Computed values

[LDA] Cr2AlC (R-3m), (11-20) surface, 7.0 Å film: E_vac − E_F = 3.96 eV
[BEEF-vdW] AuYMg2(100) slab (Cmcm, No. 63), 10.9 Å thick layer: E_vac − E_F = 3.72 eV